Simulation summary

Se substituting for Ag in chalcopyrite AgGaS2 [I-42d] (1 in 8) was studied in r²SCAN, where its unit-cell parameter a equals 5.819 Å, its length of lattice vector c equals 10.25 Å, its mean dopant-site bond length (CN = 4) equals 2.791 Å and its relative change in volume per atom equals 0.818 %.
Within HSEsol, Ir at the Al position (6-fold site) in delta-Pd2Al3 [P-3m1, no. 164] (1 in 18) is found to have a density of states within about 0.4 eV of the Fermi energy of 0.272 states/eV per atom.
Within BEEF-vdW, a (10-10)-oriented hexagonal MgSn5 surface [P-62m, no. 189] (4.9 Å film) (remark: doubtful: it includes the strain energy of another functional's geometry) is found to have a specific surface energy of 0.35 J/m².
A neutral Mg vacancy in tetragonal Mg2Cd3ZnTe6 [P-4m2, no. 115] (24-atom cell) was studied in r²SCAN, where its avg. 1NN radial relaxation around the defect (+ outward, − inward) equals -0.091 Å and its largest atomic shift in the host crystal equals 0.110 Å.
A neutral Sn vacancy (site 2 of 2) in Li2SnS3 [C2/c] (24-atom cell) was studied in PBEsol (remark: doubtful: the moment doesn't fit the electron count, so bands are partly filled on this k-mesh), where its M_tot per cell equals 0.522 μB and its largest local spin magnetic moment μ_spin equals 0.069 μB.
Within r²SCAN, a neutral interstitial N atom in tetragonal Ba3Ir4In4 [I-42m, no. 121] (33-atom cell) is found to have a largest atomic shift in the host crystal of 0.182 Å.
Within r²SCAN, Rh substituting for Ga in wurtzite GaAs [P63mc] (1 in 24) is found to have a substitutional energy of 1.85 eV.
The (10-10) surface of SrIrRh2Ga4 [R-3m] (6.1 Å film) was studied in BLYP, where its vacuum work function equals 3.22 eV.